Simulation summary

C at the Σ17 (530)[001] symmetric tilt grain boundary in bcc W, one solute atom per 0.88 nm² / DFT (r2SCAN) (remark: only its sign was checked against measurements) / Rice-Wang change in the work of separation per solute atom (negative if embrittling) (solute at its most stable site on either fracture surface) -0.66 eV / change in the work of separation per area (solute at its most stable site on either fracture surface) -0.12 J/m²
zinc-blende CdTe (F-43m), interstitial H next to interstitial H, charge 0, atom: Te with 4 Cd at 2.83 to 2.86 Å, 3.3 Å from the defect / DFT (r2SCAN) / Bader charge of Te (ground state) -0.59 e / change in the Bader charge of Te (from the perfect crystal) 0.01 e
beta-Si3N4 (P63/m), Sc on Si's site, charge 0, spin 1/2, about Cs symmetry / r2SCAN on HSE06 geometries / net spin on all the N atoms 1.01 electrons / net spin on all the Sc atoms -0.01 electrons / net spin on all the Si atoms 0.00 electrons
bare θ-TaN(0001), Ta termination, ordered monolayer of the carboxylic acid C13H26O2 (R-COOH → RCOO* + ½ H2, R = dodecyl), 4.48 molecules per nm², 1 per cell / BEEF-vdW on rev-vdW-DF2 geometries (remark: not checked against measurements) / work function of the uncoated surface 5.26 eV
product complex of the vapor-phase ligand redistribution WO(CH3)3F + Al(CH3)3 → WO(CH3)4 + Al(CH3)2F, singlet / PBE0-D3(BJ)//ωB97X-D3(BJ) (remark: not checked against measurements) / enthalpy at 298 K relative to the separated reactants -123.1 kJ/mol
wurtzite AlN (P63mc), Hf on Al's site next to Li on Al's site, charge 0, spin 1/2, about C1 symmetry / PBEsol on HSE06 geometries / net spin on all the Al atoms 0.02 electrons / net spin on all the Hf atoms 0.00 electrons / net spin on all the Li atoms 0.03 electrons / net spin on all the N atoms 0.95 electrons
zinc-blende AlP (F-43m), iodine replacing phosphorus / G0W0@r2SCAN + r2SCAN relaxation energies (remark: a charge may not be stable; not converged with the cell's size; not checked against measurements) / transition level above valence band (+2/+1) 2.07 eV / transition level above valence band (+1/0) 2.30 eV
amorphous InGaZnO_x (In/Ga/Zn molar ratio 2/1/3), Zn atom (bonded to 4 O; 3.96 Å from the defect) at interstitial H (charge +1; as a hydroxyl; nearest metals In at 2.7 Å, In at 2.8 Å, Zn at 2.8 Å, Zn at 2.8 Å and Ga at 3.1 Å) / LAK on r2SCAN geometries (remark: such values missed their lab check; a learned potential made the glass; includes a lasting rearrangement of the glass) / quadrupole coupling C_Q of ⁶⁷Zn 17.4 MHz
rutile O2Ti (P42/mnm), mercury replacing titanium, net spin 0 μB at charge +2 and 1 μB at charge +1 / DD-r2SCAN (remark: one charge is never the lowest (negative U); depends on the cell's size; such values missed their lab check) / relaxation energy (charge +2, from the geometry of charge +1) 0.89 eV / Huang Rhys factor (charge +2, from the geometry of charge +1) 17 / effective phonon energy (charge +2, along the +2/+1 configuration coordinate) 44 meV / relaxation energy (charge +1, from the geometry of charge +2) 1.03 eV / Huang Rhys factor (charge +1, from the geometry of charge +2) 20 / effective phonon energy (charge +1, along the +2/+1 configuration coordinate) 45 meV
amorphous gallium zinc oxide with an atomic Ga:Zn ratio of 1:5, O atom (bonded to 1 Ga and 2 Zn; 2.64 Å from the defect) at an O vacancy with one H 2.3 Å away (charge -1; as H on metal; the missing O was bonded to 2 Ga and 1 Zn; the metals nearest to the vacant site are Ga at 1.6 Å, Ga at 1.8 Å, Zn at 2.5 Å, Zn at 2.9 Å and Zn at 3.3 Å) / DFT (r2SCAN) (remark: such values missed their lab check; a learned potential made the glass; metals trap two of the electrons, and in HSE06 such forms are almost never as stable as charge +1) / quadrupole coupling C_Q of ¹⁷O 4.87 MHz / field-gradient asymmetry η 0.36
rutile O2Sn, indium replacing tin, charge 0, spin 1/2, about Cs symmetry, nucleus: Sn with 6 O at 2.04 to 2.08 Å, 4.89 Å from the atom with the most spin, mean of 2 alike / hybrid DFT (HSE06) (remark: the isotropic part lacks core polarization) / isotropic ¹¹⁹Sn hyperfine coupling a 12.9 MHz / axial ¹¹⁹Sn hyperfine coupling b (A∥ = a + 2b) -0.65 MHz
CH3 on CH3O-covered, Si-terminated NbSi2(10-12) (CH3O coverage 7.8 nm⁻²), 1.53 nm² cell / RPBE//rev-vdW-DF2 (remark: the same calculation in rev-vdW-DF2 missed its lab check on clean surfaces; the surface itself rearranges; the layer rearranges into a higher form than its reference, and a lower one may exist) / adsorption energy (negative if bound) -0.86 eV / change in adsorption energy from the clean surface (positive if weaker) 1.17 eV
amorphous SiO2 with a surface concentration of 1.4 free –OH sites/nm², etch step (*O)2SiF2 + HF(g) → (*O)SiF3 + *OH (HF breaking the Si-O back bond, with a neighbouring group of the surface as the proton's relay; once the site has reacted with 1 HF), at the Si that starts bonded to F at 1.58, F at 1.58, O at 1.59 and O at 1.61 Å, whose 1.61 Å bond breaks, 1.45 nm² cell / r2SCAN+rVV10 (remark: one patch of a glass that a learned potential made; one site of one small amorphous model; the surface is metastable, as it has a lower form) / highest occupied level of the slab (before the step, relative to vacuum) -8.19 eV / lowest unoccupied level of the slab (before the step, relative to vacuum) -2.19 eV
clean monoclinic ZrO2(-111) substrate after CF3COOH adsorption, coverage 0.75 per nm², intact / ωB97M-V//r2SCAN+rVV10 (remark: not checked against measurements; at best metastable, as a reacted form is lower in r2SCAN+rVV10; a bond of the surface opens) / adsorption energy (negative if bound) -2.26 eV
one Ni adatom at the triangular-microfaceted B step of the Os(0001) surface / r2SCAN+rVV10 (remark: this method missed its lab check on barriers) / hopping barrier on the upper terrace 0.378 eV / hopping barrier along the step's foot 0.535 eV / barrier for descending the step by a hop, from its upper edge 0.478 eV / Ehrlich-Schwoebel barrier by a hop (descent saddle less terrace saddle) 0.169 eV
amorphous InGaZnO_x (In/Ga/Zn molar ratio 2/1/2), O atom (bonded to 3 In; 3.06 Å from the defect) at interstitial H (charge -1; as a hydroxyl; nearest metals Zn at 2.6 Å, In at 2.6 Å, In at 2.9 Å, In at 2.9 Å and In at 3.0 Å) / DFT (r2SCAN) (remark: not checked against measurements; a learned potential made the glass; it may ionize in a larger cell; metals trap two of the electrons, and in HSE06 such forms are almost never as stable as charge +1; without the cell's charged background, about 0.2 eV higher per unit of positive charge; with the core hole its sign may differ) / initial-state O 1s binding-energy shift (relative to its element's mean in the defect-free film) -0.24 eV / initial-state O 1s binding-energy shift (relative to the same atom without the defect) -0.08 eV
a Si vacancy near the interface of pseudomorphic Ge on Si(001), 2.1 Å into the Si from interface 1, at a site bonded to 4 Si / TASK (remark: one site in one model; one charge is only metastable; the defect moves or rebonds away from this site; a nearby site is lower; a lower state of another sort isn't counted; the same calculation in HSE06 missed its lab check) / transition level above valence band of Ge (0/-1) -0.87 eV
H-covered Ru(10-10) at a coverage of 4.4 H atoms/nm², starting from the clean surface, 0.92 nm² cell / r2SCAN+rVV10 (remark: its electronic state is in doubt; r2SCAN+rVV10's magnetism here may be an artefact) / number of broken back bonds in the cell 0
Sc-doped polar orthorhombic Hf0.5Zr0.5O2 (Pca2₁) with Sc on 12.5% of cation sites and charge-compensating vacancies on 3.12% of O sites, (001) film at +2% biaxial strain, one quasi-random Hf14Zr14Sc4O62 cell, uniform polarization reversal through the tetragonal structure / DFT-PBEsol (remark: not checked against measurements; the tetragonal structure is distorted) / switching barrier 23.1 meV per formula unit / energy of the reversed state relative to the start, with the dopants left in place 5.0 meV per formula unit / spontaneous polarization (half the charge switched along c) 37.0 μC/cm²
Zn-site-doped InGaZnO4 (R3m, Sc/(Sc + Zn) = 6.25 at.%, N_Sc = 7.7×10²⁰ cm⁻³), crystal with Ga and Zn in separate layers, periodic array of neutral dopants, at the undoped r2SCAN lattice, no spin-orbit coupling / TASK on r2SCAN geometries (remark: not checked against measurements) / mean energy of the Sc d level in the conduction band (above the valence band edge) 5.82 eV / bottom of the Sc d level in the conduction band (above the valence band edge) 5.80 eV / top of the Sc d level in the conduction band (above the valence band edge) 5.88 eV / filling of the Sc d level in the conduction band 0.0 % / share on Sc of the Sc d level in the conduction band 75 %
wurtzite BeO, diffusion of interstitial chromium, path: the lowest for long-range travel within one plane, charge +3 / DFT-PBEsol (remark: a rival form or path lies close; not checked against measurements) / migration volume (positive if pressure raises the barrier) -0.5 Å³
amorphous-phase InGaZnO4, H atom (neighbours Zn at 1.64 Å (which has 3 O), In at 2.08 Å (6 O); nearest O at 2.41 and 2.65 Å) at an O vacancy with one H 4.2 Å away (charge -1; as H on metal; the missing O was bonded to 2 In, 1 Ga and 1 Zn; the metals nearest to the vacant site are In at 1.6 Å, In at 2.0 Å, Zn at 2.2 Å, Ga at 3.3 Å and Ga at 3.4 Å) / DFT (r2SCAN) (remark: such values missed their lab check, which had only other elements; a learned potential made the glass; metals trap two of the electrons, and in HSE06 such forms are almost never as stable as charge +1) / quadrupole coupling C_Q of ²H 0.071 MHz / field-gradient asymmetry η 0.06
hydroxylated wurtzite ZnO(0001), with 5.6 bridging OH per nm², surface Zn atom (bonded to 3 O, and to O of the adsorbate; 1.4 Å below the adsorbate-free surface's top heavy atom) beside the adsorbed product of the step O-InEt2* + H2O → O-InEt(OH)* + C2H6 (earlier: InEt3 binds at O-H and loses Et as C2H6), coverage 0.92 per nm² / r2SCAN ΔSCF on r2SCAN+rVV10 geometries (remark: its lab check passed, but had no case like this; the slab has an unscreened polarization field; the product may have lower forms) / final-state (screening) part of the Zn 2p3/2 shift (relative to the substrate's own line) 0.15 eV
cubic Ge (Fd-3m), Se_Ge at the 30° Shockley partial, Burgers vector 1/6⟨112⟩, line along ⟨110⟩, glide plane (111), core structure: glide set, with its core atoms paired along the line, one defect per 16.1 Å of line / DFT (r2SCAN) (remark: this method missed its lab check in Si) / binding energy to the dislocation (positive if they attract, Fermi level at mid-gap, charge 0 at the core and +1 in the bulk) 0.92 eV / binding energy to the dislocation (positive if they attract, charge 0) 1.11 eV
reaction HF* → F* + H* on Ru/Si-terminated CsCl-type RuSi(110) precovered with 14.4 F per nm², 0.97 nm² cell / harmonic transition-state theory on rev-vdW-DF2 (remark: this method missed its lab check on clean surfaces' barriers; the surface itself rearranges; the layer rearranges into a lower form than its reference; an adsorbed state may be short-lived; the layer has a lower arrangement that the search missed; counts from the reactant's rearranged layer; the search may have missed a lower arrangement of the layer; may include a further rebuilding of the surface; the layer is metastable) / log10 of the forward rate constant in s⁻¹ (200 °C) -1.4 / log10 of the forward rate constant in s⁻¹ (300 °C) 1.1 / log10 of the forward rate constant in s⁻¹ (400 °C) 2.9
cubic ordered Mg0.25Zn0.75Se (P-43m), copper replacing zinc, an ordered alloy / r2SCAN with HSE06 band edges (remark: such peaks were too low in GaN; this method missed its lab check on levels) / emission peak if radiative (electron capture at charge 0) 1.43 eV
a-In-Sn-Zn-O (In:Sn:Zn = 4:1:1) containing an H_i defect, 150-atom sample no. 4 / HISS (remark: a learned potential made the glass; not checked against measurements) / transition level below conduction band (+1/-1, between each charge's most stable site, counting only the hydride at -1) -0.94 eV / transition level below conduction band (+1/-1, between each charge's most stable site) -0.65 eV
amorphous InGaZnO_x (In/Ga/Zn molar ratio 10/1/1), O atom (neighbours Ga at 1.84 Å (which has 4 O), In at 2.02 Å (6 O), In at 2.10 Å (6 O); 2.98 Å from the defect) at an O vacancy (charge 0; the missing O was bonded to 2 Ga and 1 Zn; nearest metals Ga at 1.5 Å, Ga at 1.7 Å, Zn at 2.1 Å, Ga at 3.2 Å and In at 3.5 Å) / DFT (r2SCAN) (remark: such values missed their lab check; a learned potential made the glass; it may ionize in a larger cell) / quadrupole coupling C_Q of ¹⁷O 5.11 MHz / field-gradient asymmetry η 0.67
hydroxyl-covered α-Al2O3(0001) surface bearing 15.3 bridging OH groups nm⁻², reaction O-AlMe(OiPr)* + O3 → O-AlMe(OCMe2-OOOH)* (oxidant's insertion; following O-H* + AlMe2(OiPr) → O-AlMe(OiPr)* + CH4; the grafted Al is bonded to one O and one OH of the surface), 1.37 nm² cell / rev-vdW-DF2//r2SCAN+rVV10 (remark: not checked against measurements) / reaction energy (from the separated reactants to the product) -2.23 eV / reaction energy (from the separated reactants to the product, at the best site found) -2.38 eV
Si2N2O (Cmc21), Ge on Si's site, net spin 1 μB at charge -1 and 0 μB at charge -2 / DD-r2SCAN (remark: one charge is never the lowest (negative U); it has rearranged away from the named sites; the same atoms are lower as another defect) / mass-weighted displacement ΔQ between the charge states (-1/-2) 10.28 amu^½ Å / largest displacement of an atom between the charge states (-1/-2) 1.12 Å
HfS2 (P-3m1) with V on 2.08% of the Hf sites (3.1×10²⁰ cm⁻³), bulk layered crystal, periodic array of neutral dopants, at the undoped r2SCAN+rVV10 lattice, no spin-orbit coupling / LAK on r2SCAN+rVV10 geometries (remark: not checked against measurements) / dopant scattering potential for electrons (rms matrix element times cell volume, between states 1.00 Å⁻¹ apart and 0.00 eV from the band edge) 26 eV Å³
ferroelectric Pca2_1 Hf0.5Zr0.5O2(001) film sandwiched between W(110) electrodes under short-circuit conditions, 8 cation planes thick, ordered alloy, bcc W strained to fit the film, abrupt single-domain model, polarization counted from cubic fluorite, with Zr in place of all the outermost cations at its top interface, polarized away from the top interface / HSE06 band edges on the r2SCAN+rVV10 line-up (remark: this method missed its lab check) / electron barrier (interface that the polarization points away from) 2.02 eV / electron barrier (interface that the polarization points toward) 2.47 eV / hole barrier (interface that the polarization points away from) 3.76 eV / hole barrier (interface that the polarization points toward) 3.31 eV